the gas-phase dissociative ionization e⁻ + NCl → N⁺ + Cl + 2 e⁻
functional: ωB97M-V//ωB97X-D3(BJ)
remark: not checked against measurements
E$_{th}$ (thermochemical, 0 K): 17.36 eV

gas-phase dissociative electron attachment e⁻ + SnMe3(iPr) → SnMe3⁻ + iPr
functional: ωB97M-V//ωB97X-D3(BJ)
remark: not checked against measurements
E$_{th}$ (thermochemical, 0 K): 1.09 eV

gas-phase reaction e + Fe(NO)$_{2}$ → NO⁺ + Fe(NO) + 2e
functional: ωB97M-V//ωB97X-D3(BJ)
remark: not checked against measurements; spin-contaminated; a ground state's spin is unsure
E$_{th}$ (thermochemical, 0 K): 11.73 eV

gas-phase dissociative ionization e⁻ + MgCp → Mg + Cp⁺ + 2 e⁻
functional: CCSD(T)//ωB97X-D3(BJ)
remark: not checked against measurements
E$_{th}$ (thermochemical, 0 K): 10.38 eV

gas-phase dissociative electron attachment e⁻ + ZnMe(OH) → Zn(OH)⁻ + CH3
functional: ωB97M-V//ωB97X-D3(BJ)
remark: not checked against measurements
E$_{th}$ (thermochemical, 0 K): 1.70 eV

gas-phase dissociative ionization e⁻ + Ge(allyl)Cl3 → GeCl3⁺ + allyl + 2 e⁻
functional: ωB97M-V//ωB97X-D3(BJ)
remark: not checked against measurements
E$_{th}$ (thermochemical, 0 K): 11.15 eV

the gas-phase ion-pair formation e⁻ + RhCp(cod) → Rh(cod)⁺ + Cp⁻ + e⁻, cod: 1,5-cyclooctadiene
functional: r2SCAN-D4//ωB97X-D3(BJ)
remark: not checked against measurements
E$_{th}$ (thermochemical, 0 K): 8.11 eV

gas-phase dissociative ionization e⁻ + ZrCl(OEt) → ZrCl + OEt⁺ (rearranged) + 2 e⁻
functional: ωB97M-V//ωB97X-D3(BJ)
remark: not checked against measurements; a ground state's spin is unsure
E$_{th}$ (thermochemical, 0 K): 11.44 eV

dissociative (e,2e) reaction of gas-phase SbCl$_{3}$(OH$_{2}$) leading to neutral SbCl$_{2}$(OH$_{2}$) and the Cl⁺ ion
functional: ωB97M-V//ωB97X-D3(BJ)
remark: not checked against measurements
E$_{th}$ (thermochemical, 0 K): 16.40 eV

gas-phase dissociative electron attachment e⁻ + FeCpCl(CO) → FeCp(CO) + Cl⁻
functional: ωB97M-V//ωB97X-D3(BJ)
remark: not checked against measurements; a ground state's spin is unsure
E$_{th}$ (thermochemical, 0 K): -0.14 eV

gas-phase dissociative ionization e⁻ + Sn(OH)(dmamp) → Sn(dmamp) + OH⁺ + 2 e⁻, dmamp: 1-dimethylamino-2-methyl-2-propoxo
functional: r2SCAN-D4//ωB97X-D3(BJ)
remark: not checked against measurements
E$_{th}$ (thermochemical, 0 K): 17.09 eV

gas-phase ion-pair formation e⁻ + As(OMe)3 → As(OMe)2⁺ + OCH3⁻ + e⁻
functional: CCSD(T)//ωB97X-D3(BJ)
remark: not checked against measurements
E$_{th}$ (thermochemical, 0 K): 8.78 eV

gas-phase dipolar dissociation e⁻ + Ca(OH) → Ca⁺ + OH⁻ + e⁻
functional: ωB97M-V//ωB97X-D3(BJ)
remark: not checked against measurements
E$_{th}$ (thermochemical, 0 K): 8.35 eV

gas-phase electron-impact dissociative ionization e + TeH(SiH$_{3}$) → Te(SiH$_{3}$)⁺ + H + 2e
functional: ωB97M-V//ωB97X-D3(BJ)
remark: not checked against measurements
E$_{th}$ (thermochemical, 0 K): 11.21 eV

gas-phase dissociative electron attachment e⁻ + BH(NHMe)2 → B(NHMe)2 + H⁻
functional: CCSD(T)//ωB97X-D3(BJ)
remark: not checked against measurements
E$_{th}$ (thermochemical, 0 K): 3.87 eV

gas-phase ion-pair formation e⁻ + B(tBu)Cl2 → B(tBu)Cl⁺ + Cl⁻ + e⁻
functional: ωB97M-V//ωB97X-D3(BJ)
remark: not checked against measurements
E$_{th}$ (thermochemical, 0 K): 7.98 eV